{"compound": "NbMo2SSe5", "space_group": "Cm", "system": "sheet, 1 layer", "method": "BEEF-vdW", "density of electronic states g(E) within roughly 0.2 eV on either side of the Fermi level [states/eV per atom]": 0.431}
{"compound": "WV3", "space_group": "Fm-3m", "method": "DFT-PBEsol", "density of electronic states g(E) within roughly 0.2 eV on either side of the Fermi level [states/eV per atom]": 1.355, "average Fermi velocity [10⁵ m/s]": 4.392}